DFT results

Rh3Co7 (Cm), Ag substituting for Rh (next to 10 Co and 2 Rh), 1 in 9 | DFT-r2SCAN | density of states N(E) averaged over approximately EF ± 0.4 eV 0.824 states/eV per atom | spin polarization around the Fermi energy -59.04 % | total spin moment per cell 45.28 Bohr magnetons | maximum local spin moment 2.051 Bohr magnetons
InSb5Se4Te5 (Cm, No. 8), 2D slab, 2 layers | TASK (remark: doubtful) | conduction band minimum below the vacuum level 3.98 eV
ZrAuIn (F-43m, No. 216) | DFT-HSE06 | calculated bandgap energy 0.68 eV
V6IrAl (Pm-3), neutral V vacancy, 32-atom cell, from the pure elements | DFT-r2SCAN | defect formation enthalpy ΔHf 3.13 eV
MgLaNi2As2 (C2/m, No. 12) | DFT (LDA) | density of states N(E) averaged over approximately EF ± 0.4 eV 0.476 states/eV per atom
TaW2CN2 (P3m1, No. 156), neutral vacancy on the tungsten sublattice (next to 6 N), 24-atom cell | DFT-r2SCAN | average displacement of first-nearest-neighbor atoms away from the defect site 0.063 angstrom | largest atomic shift in the host crystal 0.132 angstrom
RuCoPbO6 (P312, No. 149), neutral hydrogen interstitial, 27-atom cell | r²SCAN+rVV10 | density of states N(E) averaged over approximately EF ± 0.4 eV 0.358 states/eV per atom | spin polarization around the Fermi energy 39.00 % | total spin moment per cell 5.05 Bohr magnetons | maximum local spin moment 1.189 Bohr magnetons
CuAlSTe (Cc, No. 9), arsenic replacing tellurium, 1 in 10 | r²SCAN+D4 (remark: doubtful: the moment doesn't fit the electron count, so bands are partly filled on this k-mesh) | calculated largest energy gap near the Fermi level 1.738 eV | calculated HOMO-LUMO energy gap ΔEHL 0.000 eV
MnPdS2 (R-3m, No. 166), (11-20) surface, 9.3 Å film | DFT-PBEsol | WF 5.22 eV
SrHf3As4 (P6_3/mmc, No. 194), zirconium replacing hafnium (site 2 of 2), 1 in 18 | DFT-r2SCAN | substitutional energy -0.34 eV
AcTlSe2 (R-3m, No. 166), (11-20) surface, 11.3 Å film | PET-MAD-S 1.6 (machine-learned potential) | surface energy 0.66 J/m²
Nb2MoN3 (P-6m2, No. 187), oxygen replacing nitrogen (site 2 of 3), 1 in 24 | DFT-r2SCAN | lattice parameter a 2.949 angstrom | unit-cell parameter c 16.68 angstrom | average distance from the dopant site to its 6 nearest neighbors 2.238 angstrom | relative change in volume per atom 0.187 %